Calculated properties

Formula, Space group, System, Theory, Energy of the first plasmon for the polarisation of highest conductivity or averaged over polarisations [eV]
In₆MgSr, Fm3̄m, -, "r2SCAN, for the best-conducting or the mean polarisation", 11.40
CaAuZn2P2, P63/mmc, "wavelength: 633, thickness: 10", "PBEsol, for the best-conducting or the mean polarisation", 0.91
Cl₂PbTe₂Tl, Cmcm, -, "r2SCAN+rVV10, for the best-conducting or the mean polarisation", 2.34
LuZr2Be3B3, P-6m2, -, "r2SCAN, for the best-conducting or the mean polarisation", 18.73
BaIn₂Mg₃, P6/mmm, "wavelength: 250, thickness: 10", "PBEsol, for the best-conducting or the mean polarisation", 9.66
Al₂Y₃, P4/mbm, "wavelength: 633, thickness: 10", "PBEsol, for the best-conducting or the mean polarisation", 12.95
IrSn, P2₁3, "wavelength: 633, thickness: 10", "PBEsol, for the best-conducting or the mean polarisation", 19.63
Dy₅S₇, C2/m, -, "r2SCAN, for the best-conducting or the mean polarisation", 1.26
GaRhTi, F4̄3m, -, "r2SCAN, for the best-conducting or the mean polarisation", 14.49
CLuRu₃, Pm3̄m, -, "r2SCAN, for the best-conducting or the mean polarisation", 12.83
Al₆Au₂Pt, P3̄m1, -, "r2SCAN, for the best-conducting or the mean polarisation", 2.55
CoGa₅Lu, P4/mmm, -, "r2SCAN, for the best-conducting or the mean polarisation", 15.08